Compound & Space group & Case & experiment & Method & Remark & Computed energy band gap [eV] \\
\hline
Al$_3$P$_2$As & P3m1 & keeping the Ga$_3$P$_2$As lattice & - & GW (G₀W₀@PBE) & - & 1.94 \\
In$_2$GaSe$_3$ & - & two-dimensional crystal & - & HSE06@PBE & - & 2.41 \\
Ca$_5$Bi$_3$ & P6$_3$/mcm & - & - & revTPSS & - & 0.00 \\
InGa2P3 & P3m1 & -3.6% biaxial strain in the (11-20) plane, other dimensions held & - & rSCAN & - & 1.22 \\
NbMoS$_4$ & P$\bar{3}$m1 & -0.8% equibiaxial strain in (0001) & - & GFN1-xTB (tight binding) & doubtful: it relaxed to a cell whose proportions differ from the given one's by over 8% & 0.00 \\
wurtzite AlP & P63mc & +3% uniaxial strain along [1-100] & unstrained AlP (phase not stated): band gap 2.45 eV (approximate) & GW (G₀W₀@PBE) & - & 2.47 \\
InGaSe$_2$ & - & two-dimensional crystal, biaxially strained in plane by +2% & - & HSE06@PBE & - & 2.11 \\
cubic perovskite PbTiO$_3$ & - & - & - & B3LYP & - & 3.04 \\
Li4OS & P-43m & - & - & PBE0@PBE & - & 4.50 \\
KCrAs2O7 & C2 & -4.5% biaxial strain in the (001) plane, other dimensions held & - & DFT (PBEsol) & - & 1.40 \\
MgAuN & F-43m & - & - & HSEsol & - & 0.00 \\
GeSi$_2$N$_4$ & Cc & - & - & HSE06@PBE & - & 4.72 \\
Hf$_8$Al$_2$C$_3$N$_3$ & P3m1 & - & - & DFT-LDA & - & 0.00 \\
ordered In0.2Al0.2Ga0.6Sb & Pm, monoclinic & - & - & SCAN & - & 0.00 \\
Se$_2$S & C2 & - & - & HSE06@PBE & - & 1.60 \\
high-temperature clinoenstatite (MgSiO3) & C2/c & +3% biaxial strain in the (001) plane, other dimensions held & unstrained MgSiO3 (enstatite, Pbca): band gap 8.8 eV (300 K, normal-incidence specular reflectance) & DFT (PBE) & - & 4.40 \\
BaAl$_2$PbO$_6$ & R32 & pressure: 6 GPa & - & DFT (PBE) & - & 0.00 \\
InAlN$_2$ & P3m1 & -0.5% equibiaxial strain in (0001) & Al0.5In0.5N (alloy, wurtzite, P63mc): optical gap 2.56 eV (film, sputtered on sapphire, degenerate n-type 10^20-10^21 cm-3, Burstein-Moss shifted) & DFT (PBEsol) & - & 0.91 \\
α-Ti & P63/mmc & -1.6% biaxial strain in the (0001) plane & unstrained Ti (P63/mmc): band gap 0 eV (a metal, no gap) & vdW-DF-C09 & - & 0.00 \\
Hf$_2$Ti$_7$ & Amm2 & uniaxial [100] strain of +3% & - & DFT (PBE) & - & 0.00 \\
InGaPAs & Pmm2 & +1.5% equibiaxial strain in (001) & - & DFT-LDA & - & 0.26 \\
4H-SiC & P63mc & +1.5% biaxial strain in the (0001) plane & unstrained SiC (4H, P63mc): band gap 3.2 eV (300 K) & HSE06@PBE & - & 3.13 \\
Pb2SSe & - & sheet, +4% uniaxial strain along a shortest lattice vector & - & HSEsol & - & 1.34 \\
V$_3$WO$_8$ & P2/m & - & - & DFT (PBEsol) & - & 0.00 \\